DFT results

| formula | space group | case | method | remark | result |
|---|---|---|---|---|---|
| Pt2IrSi4 | #12 | - | SOGGA | - | density of electronic states g(E) within roughly 0.2 eV on either side of the Fermi level 0.248 states/eV per atom |
| NbAl2BaO6 | #121 | P = 6 GPa | r2SCAN | - | density of electronic states g(E) within roughly 0.2 eV on either side of the Fermi level 0.418 states/eV per atom |
| hcp Fe | - | +1.2% [11-20]/[1-100] shear strain | AM05 | - | density of electronic states g(E) within roughly 0.2 eV on either side of the Fermi level 1.180 states/eV per atom; average v_F 3.669 10⁵ m/s |
| ZrTi2Se5Te | #156 | biaxial ε_∥ = -3%, (0001) plane | HSE06 | - | density of electronic states g(E) within roughly 0.2 eV on either side of the Fermi level 0.146 states/eV per atom |
| Co2ZrP2 | #164 | - | MGGAC | doubtful: the average over energy may be far from the value at the Fermi level itself, and can even change the other way | density of electronic states g(E) within roughly 0.2 eV on either side of the Fermi level 0.815 states/eV per atom |
| Ni5Co3 | #25 | - | MS0 | - | density of electronic states g(E) within roughly 0.2 eV on either side of the Fermi level 0.759 states/eV per atom; spin polarization P close to the Fermi level -60.25 %; highest spin magnetic moment among all atomic sites 1.931 μ_B |
| Co5Cr | #65 | - | PBEsol | doubtful | density of electronic states g(E) within roughly 0.2 eV on either side of the Fermi level 1.327 states/eV per atom; spin polarization P close to the Fermi level -37.89 %; highest spin magnetic moment among all atomic sites 1.475 μ_B |
| SnHg3S4 | #221 | in the unit cell of Pb3SnS4 | PBEsol | - | density of electronic states g(E) within roughly 0.2 eV on either side of the Fermi level 0.244 states/eV per atom |
| Au3Ga3Se4Te2 | - | sheet | PBEsol | - | density of electronic states g(E) within roughly 0.2 eV on either side of the Fermi level 0.252 states/eV per atom |
| Al2CuRu3 | #156 | - | HSE06 | - | density of electronic states g(E) within roughly 0.2 eV on either side of the Fermi level 0.654 states/eV per atom; Hill-averaged shear modulus G_H 80.48 GPa; VRH-averaged elastic modulus E 213.8 GPa; single-crystal elastic constant C11 346.3 GPa; single-crystal elastic constant C12 172.7 GPa; single-crystal elastic constant C13 107.8 GPa |
| CuCoSr2P2 | #187 | - | WC | - | density of electronic states g(E) within roughly 0.2 eV on either side of the Fermi level 0.670 states/eV per atom |
| VTiB6 | #8 | - | PBEsol | - | density of electronic states g(E) within roughly 0.2 eV on either side of the Fermi level 0.216 states/eV per atom; Hill-averaged shear modulus G_H 244.0 GPa; VRH-averaged elastic modulus E 556.5 GPa; polycrystalline Poisson's ratio ν (Hill average) 0.140; longitudinal wave speed c_L in a polycrystal 11.68 km/s; shear sound speed (polycrystalline) 7.552 km/s |